Calculations on AlHf₆InP₂ [Amm2] with HSEsol yield a N(E) within ~0.4 eV of E_F of 0.485 states/eV per atom and an enthalpy of mixing ΔH_mix from the Cmcm end members Hf₃AlP and Hf₃InP of -3.558 meV/atom.

With BEEF-vdW, we obtain for Zn replacing Fe (next to 6 Al and 2 Ga) in Al₃Fe₄Ga [Pmmm] (25% Zn doping) a N(E) within ~0.4 eV of E_F of 0.842 states/eV per atom, a total spin magnetic moment of the cell of 0.000 μB and a maximum site-projected spin moment of 0.000 μB.

With PBEsol, we obtain for PdRhSe₃ [R3̄] a N(E) within ~0.4 eV of E_F of 0.551 states/eV per atom.

With r²SCAN, we obtain for a neutral Mo monovacancy in MoSn₂ [I4/mcm] (24-atom simulation cell) a N(E) within ~0.4 eV of E_F of 0.554 states/eV per atom.

Calculations on Mn2Rh2CoIrSi2 [P-4m2] with r²SCAN yield a N(E) within ~0.4 eV of E_F of 0.234 states/eV per atom, a spin polarisation of the electronic states near the Fermi level of 90.34 %, a maximum site-projected spin moment of 3.720 μB and an enthalpy of mixing ΔH_mix from the F4̄3m end members MnRhCoSi and MnRhIrSi of -2.157 meV/atom.

Calculations on HfScZr₂ [Pnma] with r²SCAN yield a N(E) within ~0.4 eV of E_F of 0.922 states/eV per atom.

Calculations on TaPtSe3Te [Cm] with LDA yield a N(E) within ~0.4 eV of E_F of 0.477 states/eV per atom.

With r²SCAN+SOC, we obtain for Ti replacing Nb (site 4 of 4) in N₂NbTa [P3m1] (8.33% Ti doping) a N(E) within ~0.4 eV of E_F of 0.209 states/eV per atom.

Calculations on a neutral Cu monovacancy in Ag₇Cu [Cmmm] (32-atom simulation cell) with r²SCAN+D3(BJ)-ATM yield a N(E) within ~0.4 eV of E_F of 0.247 states/eV per atom.

With PBEsol, we obtain for As replacing O in Ba₂O₆ReYb [Fm3̄m] (1 out of 24) (remark: doubtful: the run may have ended in a false, metastable or unconverged electronic or spin state) a N(E) within ~0.4 eV of E_F of 0.976 states/eV per atom.

With r²SCAN+D3(BJ)+SOC, we obtain for Al replacing Sn in orthorhombic Pd₂Sn (1 out of 8) a N(E) within ~0.4 eV of E_F of 0.315 states/eV per atom.

Calculations on MoNTa [P4/nmm] with PBEsol yield a N(E) within ~0.4 eV of E_F of 0.274 states/eV per atom.

With LDA, we obtain for neutral antisite Sc on the Y sublattice in ScTeY [P4/nmm] (24-atom simulation cell) a N(E) within ~0.4 eV of E_F of 0.885 states/eV per atom.

Calculations on Si replacing Ga in GaRu₄Zr₃ [R3̄m] (1 out of 4) with HSE06 yield a N(E) within ~0.4 eV of E_F of 0.286 states/eV per atom.

With r²SCAN+D3(BJ), we obtain for a neutral N monovacancy in NTaTi₃ [Pm3̄m] (40-atom simulation cell) a N(E) within ~0.4 eV of E_F of 0.658 states/eV per atom.

Calculations on Cd replacing Pt in Cu3Au-type CrPt₃ (1 out of 24) with PBEsol yield a N(E) within ~0.4 eV of E_F of 1.011 states/eV per atom, a spin polarisation of the electronic states near the Fermi level of 65.07 %, a total spin magnetic moment of the cell of 21.77 μB and a maximum site-projected spin moment of 2.773 μB.

Calculations on a neutral Ga monovacancy in Ga₂Hf₆Pd [P6̄2m] (27-atom simulation cell) with r²SCAN yield a N(E) within ~0.4 eV of E_F of 0.859 states/eV per atom.

With r²SCAN+SOC, we obtain for K replacing La in Cu₂LaSb₂Sr [P3̄m1] (1 out of 4) a N(E) within ~0.4 eV of E_F of 0.325 states/eV per atom.

Calculations on Co substituting for Ni (9-fold site) in MgScNi [P31m] (1 in 9) with r²SCAN yield a N(E) within ~0.4 eV of E_F of 0.778 states/eV per atom.

With HSE06+D3(BJ), we obtain for a neutral Te vacancy (site 3 of 4) in Zr2TaNbTe8 [P-3m1] (36-atom cell) a N(E) within ~0.4 eV of E_F of 0.450 states/eV per atom.

Calculations on Al₅RhW₂ [P4/mmm] with AM05 yield a N(E) within ~0.4 eV of E_F of 0.604 states/eV per atom.

Calculations on AgAu₂Ba₄CuO₈ [I4/mmm] with r²SCAN yield a N(E) within ~0.4 eV of E_F of 0.619 states/eV per atom and an enthalpy of mixing ΔH_mix from the P4/mmm end members Ba₂CuAuO₄ and Ba₂AgAuO₄ of -7.463 meV/atom.

Calculations on Li replacing Co in CoO₂Pt delafossite (1 out of 7) with vdW-DF3-opt2 yield a N(E) within ~0.4 eV of E_F of 0.602 states/eV per atom.

Calculations on Cu₂GaRuSc₄ [R3̄m] with HSE06 yield a N(E) within ~0.4 eV of E_F of 0.454 states/eV per atom.